Calculated properties

[LAK on r2SCAN geometries] non-crystalline In-Zn oxide of metal composition In:Zn = 1:2, In atom (bonded to 5 O; to 6 O without the defect; 2.67 Å from the defect) at an O vacancy (charge +2; the missing O was bonded to 2 In and 2 Zn; nearest metals Zn at 2.3 Å, Zn at 2.3 Å, In at 2.7 Å, In at 3.0 Å and Zn at 3.0 Å) (remark: such values missed their lab check, which had only other elements; a learned potential made the glass): C_Q (e²qQ/h) of ¹¹⁵In = 203 MHz
[PBEsol ΔSCF on r2SCAN+rVV10 geometries] adsorbate-free Co (0001) facet, F atom (bonded to W, and to 2 Co of the surface) of intact adsorbed WF6, θ = 1.19 nm⁻² (remark: its lab check passed, but had no case like this; partly dissociated, with a bond stretched by over 18%): F 1s BE (vs. E_F, one-point calibration to experiment) = 683.76 eV
[r2SCAN meta-GGA] Ru at the Σ5 (001) twist grain boundary in fcc Ir, most stable site, one solute atom per 0.74 nm²: shortest Ru-Ir distance from the solute = 2.63 Å, atoms-in-molecules (AIM) charge of the Ru solute atom = 0.40 e, Voronoi cell volume of the Ru solute = 14.0 Å³
[HSE06 hybrid DFT] an O vacancy in amorphous In-Al-Zn oxide (In:Al:Zn = 3:1:2), mean over 3 sites with 2 In + 1 Zn around the O site, Fermi level at the conduction band minimum, against ½O2 (remark: a learned potential made the glass; not checked against measurements; some of its traps are shallow in r2SCAN, and may ionise in a larger cell): defect formation energy E^f[X^q] for q = 0 = 3.03 eV
[LAK on r2SCAN geometries] non-crystalline Ga-Zn oxide of metal composition Ga:Zn = 5:1, O atom (bonded to 2 Ga and 1 Zn; 3.34 Å from the defect) at an O vacancy (charge +2; the missing O was bonded to 3 Ga; nearest metals Ga at 2.2 Å, Ga at 2.5 Å, Ga at 2.6 Å, Ga at 3.1 Å and Zn at 3.1 Å) (remark: such values missed their lab check; a learned potential made the glass): ¹⁷O quadrupolar coupling constant C_Q = 4.99 MHz
[r2SCAN meta-GGA] orthorhombic Pca2_1 HfO2:Ca (3.12% of cation sites) with compensating vacancies on 1.56% and additional uncompensated vacancies on 3.12% of the O sites, zero external stress, random alloy modelled by one Hf31CaO61 SQS (remark: not checked against measurements): B_VRH = 209 GPa, Hill average of the shear modulus, μ_H = 106 GPa
[ωB97M-V/SMD//B3LYP-D4 with 12 explicit outer waters] the aqueous equilibrium [Sn(SO4)(H2O)3] ⇌ [Sn(SO4)(OH)(H2O)2]⁻ + H⁺, ligand, in any protonation state: sulfate (remark: this method missed its lab check; the method's mean absolute error on like measurements is 1.6 log units): pKa value at 25 °C = 3.2, standard Gibbs free energy change for the reaction at 25 °C = 18.2 kJ/mol
[r2SCAN meta-GGA] hexagonal Pd2Si (P-62m, #189), Fe2P-type, (0001)[-12-10] shear, other stress components relaxed (remark: this method missed its lab check): τ_ideal (true shear stress, first peak) = 10.0 GPa, theoretical shear strength normalised by the shear modulus = 0.097
[ωB97X-D3(BJ)] reactant-side complex (gas-phase protolysis, YCl3 + HI → YCl2I + HCl), in the singlet electronic state: r_Y–Cl (bond cleaved in the reaction) = 2.46 Å, MBO of the Y–Cl bond that breaks in the reaction = 0.97, r_H–I (bond cleaved in the reaction) = 1.61 Å, MBO of the H–I bond that breaks in the reaction = 0.95, yttrium–iodine distance for the bond that the reaction forms = 3.06 Å, yttrium-iodine bond order from Mayer analysis for the bond that the reaction forms = 0.38
[r2SCAN meta-GGA] amorphous indium gallium zinc oxide with an atomic ratio of In:Ga:Zn = 1:2:1, Zn atom (with a share of the trapped electrons; neighbours O at 1.97, 2.02 and 2.22 Å; nearest metal Ga at 2.44 Å; 2.02 Å from the defect) at an O vacancy with one H 2.4 Å away (charge -1; as H on metal; the missing O was bonded to 3 Ga; the metals nearest to the vacant site are Ga at 1.4 Å, Zn at 2.0 Å, Ga at 2.3 Å, Zn at 3.0 Å and Ga at 3.2 Å) (remark: a learned potential made the glass; metals trap two of the electrons, and in HSE06 such forms are almost never as stable as charge +1): s-electron gain inside the atomic sphere vs. the same atom with no defect = 0.10
[CCSD(T)//ωB97X-D3(BJ)] gas-phase dissociative electron ionization of AlBr3(py) with loss of Br⁺, leaving neutral AlBr2(py) and 2 outgoing electrons, py: pyridine (remark: not checked against measurements): thermochemical onset at 0 K = 16.25 eV
[TASK on r2SCAN geometries] Al_Cd-doped wurtzite CdSe (P63mc, 2.78% of Cd sites, 4.9×10²⁰ cm⁻³), regular array of uncharged dopant atoms, r2SCAN+rVV10-optimized cell of the undoped host, spin-orbit effects omitted (remark: not checked against measurements): Fermi level referenced to the CBM in the charged, jellium-compensated undoped cell with as many conduction electrons = 0.964 eV